Computed values

r2SCAN+rVV10 predicts that the (01-12) Ni2ZrCaAs2 surface (P-3m1, #164) (spin-restricted) has a surface energy of 1.5 J m-2. r2SCAN gives the (101) β-dirubidium oxalate surface a surface energy of 0.2 J m-2. r2SCAN+rVV10 predicts that the (010) potassium tetraselenotungstate surface (Pnma, #62) has a surface energy of 0.2 J m-2. r2SCAN gives the (11-22) surface of NaSr2Ta3O9 (P-3m1) a surface energy of 1.3 J m-2. r2SCAN+rVV10 gives the (111) pyrite-type magnesium difluoride surface a surface energy of 0.8 J m-2. r2SCAN predicts that the (001) Au3Ca5 surface (I4/mcm, #140) has a surface energy of 0.6 J m-2. r2SCAN gives the (01-13) surface of Mn5Co6Ge (P-3m1) a surface energy of 2.4 J m-2. r2SCAN predicts that the (131) CuIrHf surface (Cmcm, #63) has a surface energy of 2.1 J m-2.